PBE run on monoclinic HoAu₄ [P2₁/m] finished: shear modulus = 22 GPa, E = 62 GPa
r²SCAN run on LiNbO3-type MgTiO₃ finished: shear modulus = 89.7 GPa, E = 230 GPa
r²SCAN run on orthorhombic YScS₃ [Pnma] finished: shear modulus = 38.8 GPa, E = 100 GPa
r²SCAN run on MoSi2-type HfPd₂ finished: shear modulus = 44 GPa, E = 122 GPa
r²SCAN run on rhombohedral NiBe₇B [R3m] finished: shear modulus = 77 GPa, E = 196 GPa
r2SCAN+rVV10 run on CaMgNiH4 [P213] finished: shear modulus = 33 GPa, E = 82 GPa
r²SCAN run on cubic EuIn [Pm3̄m] finished: shear modulus = 19.3 GPa, E = 49 GPa
r²SCAN run on KTa(PO4)2 [R-3] finished: shear modulus = 24 GPa, E = 50 GPa